Q: What does r²SCAN give for Ni3La2Si (space group Fmmm, #69)?
A: The real part of the dielectric function at 633 nm is -9.3 and the imaginary part of the dielectric constant at a wavelength of 633 nm is 20.

Q: What does r²SCAN give for Y3Mg3Rh2Cu (space group P-62m)?
A: The reflectivity for light of wavelength 450 nm is 59 %, the reflectivity for light of wavelength 550 nm is 60 %, the reflectivity for light of wavelength 633 nm is 59 % and the reflectivity for light of wavelength 650 nm is 58 %.

Q: What does r²SCAN give for PdRh2La2 (space group Immm, #71)?
A: The average volume of lanthanum atoms by Bader partitioning is 21.2 Å³, the average volume of rhodium atoms by Bader partitioning is 21.7 Å³ and the average volume of palladium atoms by Bader partitioning is 22.3 Å³.

Q: What does r²SCAN give for HfCo3Al2 (space group P4/mmm)?
A: The density of states at the Fermi level with spin-orbit coupling is 0.29 per eV per atom and the SOC-corrected cohesive energy is 4.95 eV per atom.

Q: What does r2SCAN+rVV10 give for MnCaSrTe3 (space group Cmcm, #63)?
A: The total magnetic moment per atom is 0.00 Bohr magnetons per atom.

Task: estimate the r²SCAN result for K (space group Cmcm, #63).
Answer: bare Drude plasma energy 4.24 eV, lowest-energy plasmon 3.75 eV, plasmonic quality factor −ε1/ε2 at 633 nm 12, solar absorptance of an opaque sample 8 %, luminous transmittance T_lum for a 10 nm thin film 94 % and energy width ΔE of the hyperbolic window 0.00 eV
When K (Im-3m) is measured, the plasma energy is 3.84 eV (300 K, extrapolated from infrared, Drude fit from infrared).

Q: What does r²SCAN give for SnZn2Ti (space group P4/mmm, #123)?
A: The Sn 5p electron count per atom (filled states) is 3.5 and the centroid of the occupied Sn 5p PDOS (EF = 0) is -4.10 eV.

Task: estimate the r²SCAN result for LaRhSi (space group P21/c).
Answer: product of resistivity and electron mean free path along the least favourable axis 50.6 ×10⁻¹⁶ Ω m²